HISS gives Hf4CoP [I422, #97] a computed band gap of 0.00 eV. MACE-MPA-0 (machine-learned potential) predicts that CuZn2GaTe4 [I-42m] has a lowest optical-branch frequency at the BZ center (negative for an imaginary mode) of 55.30 1/cm. r2SCAN+rVV10 predicts that ordered K0.5Na0.5AuTe [P-3m1, #164] (remark: doubtful: it includes the strain energy of another functional's geometry) has a ΔEf of -0.67 eV/atom. DFT-PBEsol gives AsVO4 [I41/amd] a cell volume per atom of 11.9 A^3/atom. r2SCAN+rVV10 gives RhCoP [F-43m, #216] a cell volume per atom of 12.5 A^3/atom. DFT-HSE06 gives NbNi [P4/nmm, #129] a lowest optical-branch frequency at the BZ center (negative for an imaginary mode) of 168.4 1/cm. rMS-RPBEl predicts that ordered LiIn0.5Ga0.5Se2 [I-42m, #121] (remark: doubtful) has a direction-averaged hole mass mh (harmonic mean) of 0.524 m_e. SOGGA predicts that AlC2 [P6/mmm, #191] (in the unit cell of AlB2) (remark: without LO-TO splitting) has a highest-frequency Γ mode without LO–TO splitting of 371 1/cm. DFT-PBEsol gives MgRhF6 [R-3, #148] a DOS within ~0.2 eV of EF of 0.836 states/eV per atom, a spin polarization near the Fermi level of -96.54 % and a highest spin magnetic moment among all atomic sites of 0.574 μ_B. PET-OMat-S (machine-learned potential) predicts that CuHg2GaTeS3 [Cm, #8] has a cell volume per atom of 25.0 A^3/atom. DFT-r2SCAN predicts that BeZn3S4 [I-42m] has an electron band mass of 0.24 m_e. SCAN+rVV10 gives Sr2NbO4 [I4/mmm] (on the lattice of Ba2NbO4) a DOS within ~0.2 eV of EF of 0.469 states/eV per atom. PET-OMat-S (machine-learned potential) gives Rb5AuI4 [I4/mmm, #139] ((001)-plane biaxial strain: +1%) an energy difference ΔE with respect to the unstrained lattice of 0.716 meV/atom and a mean in-plane stress σ∥ (positive = tensile) of 0.217 GPa. r2SCANh gives ordered Ga0.75Al0.25Sb [Amm2, #38] a computed band gap of 1.00 eV. DFT-PBEsol gives Ta2WTi [F-43m] a K0 of 207 GPa. DFT-PBEsol predicts that GeSi5 [Imm2] (-1.5% uniaxial strain along [010]) (remark: doubtful) has a ⟨ε∞⟩ of 13.85, a direction-averaged lattice contribution to the thermal conductivity at 300 K of 53.20 W/m·K, an isotopically pure lattice thermal conductivity κ_pure at 300 K, averaged over x, y and z of 57.86 W/m·K and a directionally averaged long-wavelength refractive index of 3.722.